First-principles data

| crystal | space group | theory | calculated band gap [eV] |
|---|---|---|---|
| Fr1 Na1 Te1 | P4/nmm, no. 129 | HSE06 hybrid DFT | 2.48 |
| Ag2TiO3 | C2/c | HSE06 hybrid DFT | 2.64 |